First-principles data

SrNa2SiS4(310) (I-42m) was studied in DFT-r2SCAN (remark: perhaps lowered by a distortion), where its surface energy γ equals 0.51 J/m².

Within r2SCAN+U, CrZnF5(001) (C2/c) is found to have a surface energy γ of 0.56 J/m².

Within DFT-r2SCAN, the (331) surface of MnPt7 (Fm-3m) is found to have a surface energy γ of 1.99 J/m².

Within DFT-r2SCAN, CuY3SiS7(11-21) (P63) is found to have a surface energy γ of 0.76 J/m².

CuY3(010) (Pnma) was studied in DFT-r2SCAN, where its surface energy γ equals 1.10 J/m².

Within DFT-r2SCAN, D8₈ Mn5Si3(0001) is found to have a surface energy γ of 1.74 J/m².

Within r2SCAN+rVV10, SnZrF6(010) (P2/c) is found to have a surface energy γ of 0.23 J/m².

Within DFT-r2SCAN, Ni7Hf3(01-1) (P-1) (no spin) is found to have a surface energy γ of 2.35 J/m².

Within DFT-r2SCAN, Ga7InAs8(100) (F-43m) is found to have a surface energy γ of 0.89 J/m².

Within DFT-r2SCAN, Nb2Ta3B6(111) (Cmmm) is found to have a surface energy γ of 3.04 J/m².

The (100) surface of Fe2Cd (Fd-3m) was studied in DFT-r2SCAN, where its surface energy γ equals 1.52 J/m².

IrSc3C4(001) (C2/m) was studied in DFT-r2SCAN, where its surface energy γ equals 1.82 J/m².

half-Heusler yttrium platinum antimonide(210) was studied in DFT-PBEsol, where its surface energy γ equals 1.40 J/m².

A (001) slab of dimorphite (tetraarsenic trisulfide) was studied in r2SCAN+D4, where its surface energy γ equals 0.17 J/m².

Within DFT-r2SCAN, Ga3NiHf2(31-1) (Cm) (no spin) is found to have a surface energy γ of 1.68 J/m².

Within DFT-r2SCAN, V4Sr4O11(100) (Pm) is found to have a surface energy γ of 1.09 J/m².

Within DFT-r2SCAN, Pd4Mn(231) (I4/m) is found to have a surface energy γ of 1.70 J/m².

The (112) surface of Rb2VO3 (Cmcm) was studied in DFT-r2SCAN, where its surface energy γ equals 0.38 J/m².

Within DFT-r2SCAN, AlMgCaNaSi4O12(100) (C2) is found to have a surface energy γ of 1.88 J/m².

Within DFT-r2SCAN, the (001) surface of Cu2ZnSnSe2S2 (Fmm2) (remark: may be polar) is found to have a surface energy γ of 0.87 J/m².

The (120) surface of GaVO4 (P2/c) was studied in DFT-r2SCAN, where its surface energy γ equals 0.90 J/m².

SnMnNa2S4(112) (I-4) was studied in DFT-r2SCAN (remark: may be polar), where its surface energy γ equals 0.58 J/m².

BeZnGe2N4(102) (I-42m) was studied in DFT-r2SCAN, where its surface energy γ equals 2.04 J/m².

Within DFT-r2SCAN, SnCu4Mn(211) (F-43m) is found to have a surface energy γ of 1.45 J/m².

cubic boron arsenide(110) was studied in DFT-r2SCAN, where its surface energy γ equals 1.60 J/m².

Within DFT-r2SCAN, AgZr2Mg(101) (P4/mmm) is found to have a surface energy γ of 1.50 J/m².

GaIr2SrSi(101) (P4/nmm) was studied in DFT-r2SCAN, where its surface energy γ equals 1.38 J/m².

Pt2FeTi(112) (I4/mmm) was studied in DFT-r2SCAN, where its surface energy γ equals 2.03 J/m².

Within DFT-r2SCAN, Zr5K4O12(20-23) (P-3m1) is found to have a surface energy γ of 1.05 J/m².

Within DFT-r2SCAN, Mn6Si2B(21-31) (P-62m) is found to have a surface energy γ of 2.06 J/m².

The (01-11) surface of Al2IrO6 (P321) was studied in DFT-r2SCAN (remark: may be polar), where its surface energy γ equals 1.20 J/m².

Within DFT-r2SCAN, L10 iron palladium(201) is found to have a surface energy γ of 1.92 J/m².